{"compound": "orthorhombic LaCrO3(001) covered by cubic Si(110)", "method": "r²SCAN+rVV10 with HSE06 band edges", "valence-band edge of Si above that of LaCrO3 [eV]": 2.28, "conduction-band edge of Si above that of LaCrO3 [eV]": -1.01}
{"compound": "rhombohedral MoS2(0001) covered by monoclinic La2Si2O7(011)", "method": "r²SCAN+rVV10 with HSE06 band edges", "valence-band edge of La2Si2O7 above that of MoS2 [eV]": -0.24, "conduction-band edge of La2Si2O7 above that of MoS2 [eV]": 5.30}
{"compound": "rhombohedral RbSmO2(0001) covered by orthorhombic SiSe2(010)", "method": "r²SCAN+rVV10 with HSE06 band edges", "remark": "4f levels left out", "valence-band edge of SiSe2 above that of RbSmO2 [eV]": -1.87, "conduction-band edge of SiSe2 above that of RbSmO2 [eV]": -4.09}
{"compound": "Cmcm Ta3N5(110) on P4/nmm BiOF(001)", "method": "r²SCAN+rVV10 with HSE06 band edges", "valence-band edge of Ta3N5 above that of BiOF [eV]": 2.29}